{"compound": "a-InGaZnO (In:Ga:Zn = 1:2:1)", "system": "O atom (bonded to 1 In, 1 Ga and 2 Zn; 3.62 Å from the defect) at an O vacancy holding one H (charge -1; as H on metal; the missing O was bonded to 2 Ga and 1 Zn; nearest metals Ga at 1.4 Å, Ga at 2.1 Å, Zn at 2.6 Å, Ga at 2.9 Å and Ga at 3.1 Å)", "method": "LAK on r2SCAN geometries", "remark": "such values missed their lab check; a learned potential made the glass; it may ionize in a larger cell; metals trap two of the electrons, and in HSE06 such forms are almost never as stable as charge +1; the sign means little, as η is near 1", "¹⁷O quadrupolar coupling constant C_Q [MHz]": 2.12}